Simulation summary

compound & system & method & remark & Arrhenius activation energy for molecular desorption (250 °C) [eV] & log10[k$_{des}$,mol (s⁻¹)] at 150 °C & log10[k$_{des}$,mol (s⁻¹)] at 250 °C & log10[k$_{des}$,mol (s⁻¹)] at 350 °C \\
\hline
amorphous SiO$_{2}$ with 4.1 OH/nm² & tetrakis(dimethylamido)hafnium adsorbed on a full inhibitor layer of trimethoxy(phenyl)silane (bound by SiPh(OMe)3 + H* → SiC8H11O2* + CH4O; 2.1 per nm²), less one molecule per cell,, 1.45 nm² cell & transition-state theory on optB88-vdW//r²SCAN+rVV10 & not checked against measurements; one patch of a glass that a learned potential made; the reference layer relaxed to a lower form; the slab has a lower form; with estimated vibrations & 1.24 & 4.3 & 7.1 & 9.0 \\